First-principles data

According to rev-vdW-DF2, the reaction SiN(C(CH3)(NCH3))(CH3)* → Me-amd* + Si* on Ni-terminated δ-Ni2Si(100) (axes b < a < c) (Me-amd: N,N'-dimethylacetamidinate) (remark: not checked against measurements; the surface itself rearranges) has a reaction energy (each species adsorbed separately) of 0.19 eV.

According to HSE06 on r²SCAN+rVV10 geometries, Hf-substituted perovskite BaTiO3 (7 Hf on Ti sites per 8 formula units) (one quasi-random cell, stress-free, space group Pm-3m) (remark: not checked against measurements) has a calculated band gap of 4.42 eV.

At the HSE06 on r²SCAN geometries level, an O atom (bonded to 4 In at 2.22 to 2.38 Å) in amorphous In2O3 (defect-free, melt-quenched sample 1) (remark: such values missed their lab check; a learned potential made the glass) shows a quadrupole coupling C_Q of ¹⁷O of -2.36 MHz.

At the harmonic transition-state theory on optB88-vdW//rev-vdW-DF2 level, the reaction H2* → 2 H* on Mo(110) precovered with 1.1 PhEt per nm² (1.75 nm² cell, PhEt: ethylbenzene) (remark: the same calculation in rev-vdW-DF2 missed its lab check on clean surfaces' barriers; it may split as it lands) shows a log10 of the forward rate constant in s⁻¹ (200 °C) of 12.9, a log10 of the forward rate constant in s⁻¹ (300 °C) of 12.9 and a log10 of the forward rate constant in s⁻¹ (400 °C) of 13.0.

At the HSE06 on r²SCAN+rVV10 geometries level, Mg-doped, O-deficient tetragonal HfO2 (P42/nmc) with Mg on 3.12% of cation sites and compensating vacancies on 1.56% of O sites (in-plane cell vectors of the polar phase's (001) plane scaled by -3% biaxial strain, own orientation of lowest energy, one special quasi-random Hf31MgO63 cell) (remark: not checked against measurements; the tetragonal cell is distorted, and is tetragonal only on average) shows a highest filled level relative to the polar Pca21 film's (aligned at the anions) of -0.09 eV and a lowest empty level relative to the polar Pca21 film's (aligned at the anions) of 0.48 eV.

According to r²SCAN+rVV10, RuO4 adsorbed on β-Si3N4(0001) with 6.0 OH and 6.0 NH per nm² (1.50 nm² cell) (remark: the slab has a lower form) has a shortest distance from the molecule's Ru to the surface's O of 3.20 Å and a net Bader charge of the adsorbed molecule of -0.02 e.

At the ωB97X-D3(BJ) level, TS(PtCl2(CO) + CH3CH2I → Pt(C2H5)Cl2I(CO), gas-phase oxidative addition) (S = 0 pathway) shows a magnitude of the imaginary frequency of 271 cm-1, a C-I distance (additional bond between the two reactants) of 4.46 Å, a C-I Mayer bond order (additional bond between the two reactants) of 0.14 and a total Hirshfeld charge on the first reactant's atoms of -0.20 e.

At the r²SCAN+rVV10//rev-vdW-DF2 level, the Ru(CH3NC(CH2)NCH3) adspecies on (10-11)-oriented Ru (remark: the same calculation in rev-vdW-DF2 missed its lab check) shows a formation energy (against Ru(s), CH4(g), NH3(g) and H2(g)) of 3.90 eV.

According to hybrid DFT (HSE06), a Si dangling bond (backed by two C and one N) near the interface of nitrided SiO2 on 4H-SiC(11-20) (0.6 Å into the 4H-SiC from interface 1, total charge 0, reaction: Si• + H2O → Si-OH + H) (remark: one path at one site in one model; an end point may not be fully relaxed; more than one step, with one saddle converged; not checked against measurements) has a forward barrier of 0.94 eV and a reverse barrier of 0.88 eV.

According to HISS, Rh in an interstitial position in monoclinic hafnia in P21/c (μ_tot(q = +3) = 0 μB, μ_tot(q = +2) = 1 μB) (remark: a lower electronic state was found; an unsure charge correction; from an extrapolated curve; such barriers missed their lab check, and real ones can be far lower) has a classical capture barrier from the configuration-coordinate curves (electron capture at charge +3) of 0.94 eV.

At the r²SCAN on r²SCAN+rVV10 geometries level, one NH3 molecule in hydrogenated a-SiCN containing 21 atom % H (Si46N32C26H28 supercell) (guest in the most stable position of one cell, its centre 1.57 Å from the nearest atom of the empty glass, nearest guest–host pair H–H at 1.62 Å) (remark: not checked against measurements; the glass is a bond-switching model; bonds of the glass change; for the intact gas, which may also react with the glass) shows a solution energy (from the free gas, negative if bound) of -0.42 eV.

At the transition-state theory on r²SCAN+rVV10 level, MoCl5 adsorbed on a full inhibitor layer of hexafluoroacetylacetone (enol) (bound by Hhfac → C5HO2F6* + ½ H2; 2.8 per nm²) on pristine TiN(100) (supercell area of 1.78 nm²) (remark: not checked against measurements; the adsorbed precursor is ionized, so this holds only at about one per cell; with estimated vibrations) shows a Arrhenius activation energy of molecular desorption (400 °C) of 0.68 eV, a log10 of the prefactor of molecular desorption in s⁻¹ (400 °C) of 16.8, a log10 of the rate constant of molecular desorption in s⁻¹ (250 °C) of 10.2, a log10 of the rate constant of molecular desorption in s⁻¹ (400 °C) of 11.7 and a log10 of the rate constant of molecular desorption in s⁻¹ (550 °C) of 12.6.

At the RPBE//r²SCAN+rVV10 level, the etch step (*CH2)(*O)2SiF + CH3F(g) → (*O)2SiF2 + *CH2(CH3) (CH3F breaking the Si-C back bond; CH2 in place of one of the site's O neighbours) on hydroxylated low-cristobalite SiO2(101) with 4.9 non-geminal silanols per nm² (cell area 1.63 nm²) (remark: r2SCAN+rVV10 missed its lab check on barriers) shows an activation barrier (from the adsorbed state) of 3.46 eV and a transition-state energy (relative to the separated reactants) of 3.41 eV.

According to r²SCAN+rVV10//rev-vdW-DF2, the reaction SiF3* → SiF2* + F* on W(110) (remark: the same calculation in rev-vdW-DF2 missed its lab check) has an activation barrier from the adsorbed reactant of 0.66 eV.

According to DFT (r2SCAN), an O atom (bonded to 2 In and 1 Zn; 2.65 Å from the defect) at an O vacancy (charge 0; the missing O was bonded to 1 In, 1 Ga and 2 Zn; nearest metals Ga at 1.7 Å, In at 1.8 Å, Zn at 2.5 Å, Zn at 2.6 Å and Ga at 3.4 Å) in a-InGaZnO4 obtained at a quenching rate of 270 K ps⁻¹ (remark: such values missed their lab check; a learned potential made the glass; the sign means little, as η is near 1) has a quadrupole coupling C_Q of ¹⁷O of 5.41 MHz and a field-gradient asymmetry η of 0.91.

According to DD-PBE0, amorphous indium gallium zinc oxide (In:Ga:Zn = 1:4:1 in atomic ratio) with interstitial hydrogen (realization no. 7 of the 174-atom cell) (remark: a learned potential made the glass; the activation energy is too high, to judge by measurements) has a long-range migration barrier from the deepest site (charge +1) of 1.32 eV.